Within r2SCAN-D4/SMD//B3LYP-D4, aqueous-phase Si–O bond scission by HF + H3O⁺ in the SiGe model cluster Si(GeH3)3-OH (associative mechanism, 3 additional explicit waters, preformed etchant complex at 1 mol/L) (remark: this method missed its lab check; no saddle was found, so a constrained structure stands in for it) is found to have a Gibbs energy of the second transition state relative to the separated reactants (Si-O breaks, 25 °C) of 54.6 kJ/mol.

The reaction O-ZnCl* + H2O → O-Zn(OH)* + HCl (co-reactant's ligand exchange; following O-H* + ZnCl2 → O-ZnCl* + HCl; the grafted Zn is bonded to one O and one OH of the surface) on hydroxylated rutile SnO2(110) with 4.7 terminal and 4.7 bridging OH groups per nm² (slab model with a 1.29 nm² lateral cell) was studied in rev-vdW-DF2//r2SCAN+rVV10 (remark: not checked against measurements; other bonds change too; sensitive to the slab's thickness), where its reaction energy (from the separated reactants to the separated products) equals 0.77 eV.

The band of the antisymmetric deformation of GeH3 bonded to Ir (2 modes per cell) at the reacting site after the step GeH4 → GeH3* + H* on bare Ir(111) (1.0 nm² cell) was studied in r2SCAN+rVV10 (remark: such values missed their lab check in r2SCAN+rVV10; the product may have lower forms), where its harmonic wavenumber (intensity-weighted mean) equals 859 cm-1 and its harmonic wavenumber with D in place of H equals 611 cm-1.

The reaction Si-CH3 + H2S → Si-SH + CH4 of one molecule with one Si-CH3 bond in low-k organosilicate glass (SiCOH) with a 1:3 CH3:Si ratio (Si30C10O55H30 supercell) (lowest identified by screening such bonds) was studied in PBE0-D3(BJ) on r2SCAN+rVV10 geometries (remark: barely checked against measurements; the glass is a bond-switching model; probably about 0.2 eV too low, to judge by coupled cluster on molecules), where its transition-state energy (relative to the free gas and the empty glass) equals 2.02 eV.

Within LAK on r2SCAN geometries, an O atom (bonded to 1 In and 2 Ga; 3.20 Å from the defect) at interstitial H (charge +1; as a hydroxyl; nearest metals Ga at 2.4 Å, Ga at 2.7 Å, In at 2.8 Å, In at 2.8 Å and In at 2.8 Å) in non-crystalline In-Ga oxide of metal composition In:Ga = 1:1 (remark: such values missed their lab check; a learned potential made the glass) is found to have a quadrupole coupling C_Q of ¹⁷O of 5.03 MHz.

F on C's site next to Ga on Si's site in 4H-SiC [P63mc] (4H polytype, charge +1, spin 1/2, on the hexagonal site of Si and the quasi-cubic site of C, about C1 symmetry, nucleus: Si with 4 C at 1.84 to 1.90 Å, 3.14 Å from the atom with the most spin) was studied in hybrid DFT (HSE06) (remark: this charge is never the stable one; the isotropic part lacks core polarization), where its principal ²⁹Si hyperfine value (smallest in size) equals -79.2 MHz, its principal ²⁹Si hyperfine value (middle in size) equals -79.4 MHz and its principal ²⁹Si hyperfine value (largest in size) equals -83.0 MHz.

One impact of a neutral 25 eV He atom on Si(100)-(2×1), with one Br on each dimer atom (incident along the normal, aimed at a point 0.1 Å from the highest Si atom, on a line that passes 0.77 Å from Br 2.1 Å above the top and 0.10 Å from Si at the top, slab at 0 K) was studied in r2SCAN molecular dynamics (remark: one trajectory, not a mean), where its closest approach of the projectile to any Br atom equals 1.14 Å, its closest approach of the projectile to any H atom equals 1.32 Å, its closest approach of the projectile to any Si atom equals 1.08 Å, its greatest recoil energy of any of the slab's Si atoms equals 1.48 eV and its greatest recoil energy of any of the slab's Br atoms equals 1.68 eV.

Within optB86b-vdW on r2SCAN geometries, V migration by the vacancy mechanism in NiAl [Pm-3m] (on Ni's site, paired with a vacancy of Ni) (remark: the same calculation in r2SCAN missed its lab check; an upper bound) is found to have an activation energy of diffusion at a fixed vacancy concentration of 2.46 eV.